When Ti2NbVSi8 in C222 (+6.75% shear strain between [010] and [100]) is calculated with PBEsol, the mean nearest-neighbour distance is 2.490 angstrom, the d_min(Ti–first shell) is 2.517 angstrom and the maximum first-shell Ti–neighbour separation r_max is 2.783 angstrom.
When MgO in R-3m (on the lattice of MnO) is calculated with PBEsol, the mean nearest-neighbour distance is 2.185 angstrom and the average distance from the Mg site to its 6 nearest neighbors is 2.185 angstrom.
We ran PBEsol on ScGaO3 in #155 (constrained to the InGaO3 lattice) and found that its mean nearest-neighbour distance is 2.033 angstrom and its average distance from the Sc site to its 6 nearest neighbors is 2.147 angstrom.
We ran PBEsol on CuAu-ordered In0.5Ga0.5Sb (uniaxially strained by +1.6% along [100], zero transverse strain) and found that its mean nearest-neighbour distance is 2.719 angstrom, its d_min(Ga–first shell) is 2.684 angstrom and its maximum first-shell Ga–neighbour separation r_max is 2.698 angstrom.
When GdYBi2 in #166 (constrained to the GdYSb2 lattice) is calculated with PBE, the mean nearest-neighbour distance is 3.114 angstrom and the average distance from the Bi site to its 6 nearest neighbors is 3.119 angstrom.
We ran PBEsol on an atomically thin sheet of SiV2MoO10 (uniaxial strain of +3% in the sheet plane, transverse to the shortest primitive vector) and found that its mean nearest-neighbour distance is 1.668 angstrom, its height difference Δz between the highest and lowest atoms is 5.961 angstrom, its d_min(Si–first shell) is 1.662 angstrom, its maximum first-shell Si–neighbour separation r_max is 1.662 angstrom and its resulting in-plane strain in the transverse direction is 0.360 %.
We ran r2SCAN on Cd2HgTe3 in #156 (+1.5% shear deformation between [1-100] and [11-20]) and found that its mean nearest-neighbour distance is 2.838 angstrom, its d_min(Hg–first shell) is 2.844 angstrom and its maximum first-shell Hg–neighbour separation r_max is 2.849 angstrom.
We ran PBEsol on Ni3Si in Pm-3m (on the lattice of Ni3Ge) and found that its mean nearest-neighbour distance is 2.493 angstrom and its average distance from the Si site to its 12 nearest neighbors is 2.493 angstrom.
We ran PBE on an atomically thin sheet of NbSSe (uniaxial strain of -1.5% in the sheet plane, transverse to the shortest primitive vector) and found that its mean nearest-neighbour distance is 2.515 angstrom, its height difference Δz between the highest and lowest atoms is 3.243 angstrom, its d_min(Nb–first shell) is 2.467 angstrom, its maximum first-shell Nb–neighbour separation r_max is 2.624 angstrom and its resulting in-plane strain in the transverse direction is 0.583 %.
We ran PBE+D3(BJ) on WMo2S6 in #8 (+3% biaxial (001) strain at constant perpendicular cell length) and found that its mean nearest-neighbour distance is 2.422 angstrom, its d_min(W–first shell) is 2.420 angstrom and its maximum first-shell W–neighbour separation r_max is 2.422 angstrom.
When BaSrHfZrO6 in R-3m (+2% uniaxial strain along [1-100], other dimensions held) is calculated with PBEsol, the mean nearest-neighbour distance is 2.250 angstrom, the d_min(O–first shell) is 2.070 angstrom and the maximum first-shell O–neighbour separation r_max is 2.112 angstrom.
We ran PBE on ordered Sn0.25Ge0.5625Si0.1875 in #8 (-3% biaxial (100) strain at constant perpendicular cell length) and found that its mean nearest-neighbour distance is 2.465 angstrom, its d_min(Sn–first shell) is 2.547 angstrom and its maximum first-shell Sn–neighbour separation r_max is 2.764 angstrom.
We ran PBE+D3(BJ) on α-TiNBr in #59 (+1.5% biaxial (001) strain at constant perpendicular cell length) and found that its mean nearest-neighbour distance is 2.212 angstrom, its d_min(Ti–first shell) is 2.012 angstrom and its maximum first-shell Ti–neighbour separation r_max is 2.026 angstrom.
When a sheet of Bi2Te2Se (on the lattice of Bi2Te2S) is calculated with PBE, the mean nearest-neighbour distance is 3.036 angstrom, the height difference Δz between the highest and lowest atoms is 7.517 angstrom and the average distance from the Se site to its 3 nearest neighbors is 2.896 angstrom.
When ordered Ba0.5Sr0.5Ga4 in #12 (uniaxially strained by +2% along [100], zero transverse strain) is calculated with PBE, the mean nearest-neighbour distance is 2.824 angstrom, the d_min(Ba–first shell) is 3.517 angstrom and the maximum first-shell Ba–neighbour separation r_max is 3.641 angstrom.
When RhIr3O8 in #65 (+2.25% shear deformation between [001] and [010]) is calculated with PBEsol, the mean nearest-neighbour distance is 1.954 angstrom, the d_min(Rh–first shell) is 1.965 angstrom and the maximum first-shell Rh–neighbour separation r_max is 1.989 angstrom.